crystal & system & functional & remark & ⁷⁵As nuclear quadrupole coupling constant [MHz] & η$_{Q}$ \\
\hline
GaAs & Pt$_{i}$ defect, charge +1, spin 1/2, about C1 symmetry, nucleus: As with 4 Ga at 2.45 to 2.46 Å, 3.77 Å from the atom with the most spin & HSE06 & rough, as it's sensitive to the k-mesh & 8.94 & 0.45 \\